DFT results

- PdAuZn6 (C2/m): r2SCAN meta-GGA elastic constant C11 189 GPa, elastic constant C12 114 GPa, elastic constant C13 68.7 GPa, elastic constant C22 164 GPa, elastic constant C23 81.2 GPa, elastic constant C33 154 GPa
- BaCr2Nb2O11 (C2): r²SCAN+U nearest-neighbour Cr–O distance 1.63 Å, nearest-neighbour Nb–O distance 1.84 Å, nearest-neighbour Ba–O distance 2.77 Å
- C4H11NO2 (P21/c): r²SCAN+rVV10 compression modulus 15 GPa
- YScMg2 (P4/mmm): r2SCAN meta-GGA ε_2^inter(0.5 eV) 35, ε_2^inter(0.75 eV) 21, ε_2^inter(1 eV) 16, ε_2^inter(1.25 eV) 19, ε_2^inter(1.5 eV) 21, ε_2^inter(2 eV) 16
- Hf2Cr3Al (R-3m): r2SCAN meta-GGA average Bader volume of Hf 16.9 Å3, average Bader volume of Cr 17.0 Å3, average Bader volume of Al 15.8 Å3
- Zr2FeGe (P21/m): r2SCAN meta-GGA (remark: metallic, and in good metals electrons carry most of the heat) ratio of bulk modulus to shear modulus 2.25, v_l 5.33 km/s, S-wave velocity V_S 2.81 km/s, v_m 3.15 km/s, Debye characteristic temperature 356 K, κ_ph,min 0.88 W m⁻¹ K⁻¹
- K2TlPuF6 (P21/c): r²SCAN+U m(Pu) 4.37 Bohr magnetons
- Sc6NiCu (I4/mmm): r2SCAN meta-GGA unscreened plasma frequency 2.38 eV, Fermi velocity v_F (rms) 2.43 ×10⁵ m/s, ρ_0 × λ 23.5 ×10⁻¹⁶ Ω m², plasma frequency along the direction where it is lowest 1.04 eV, ω_p,max 2.83 eV, resistivity–mean free path product along the best axis 17.2 ×10⁻¹⁶ Ω m²